| crystal | symmetry | system | method | remark | result |
|---|---|---|---|---|---|
| rhombohedral MgTa<sub>2</sub>Pt<sub>4</sub>Zn | #166 | in the unit cell of MgHf<sub>2</sub>Pt<sub>4</sub>Zn | r2SCAN+SOC | doubtful: a control may not isolate what it is meant to, or may not be quite as described | mean density of states in a window of roughly ±0.2 eV centred on E<sub>F</sub> 0.538 states/eV per atom |
| CuAgAl2Te4 | P1 | - | PET-MAD-S 1.6 (machine-learned potential) | - | Voigt–Reuss–Hill shear modulus 17.19 GPa; E<sub>VRH</sub> 45.99 GPa; ω<sub>max</sub>(Γ) of the simulation cell 353.8 cm⁻¹; E − E(I-4 ordering) 49.76 meV atom⁻¹; Hill-averaged Poisson ratio 0.338; polycrystalline P-wave velocity 3.667 km s⁻¹ |